Ru at the Σ13 (510)[001] symmetric tilt grain boundary in fcc Cu (substituting for Cu 3.5 Å from the boundary plane, one solute atom per 0.98 nm²) was studied in r²SCAN (remark: this method missed its lab check), where its segregation energy from a substitutional site in bulk Cu (negative if bound) equals 0.00 eV.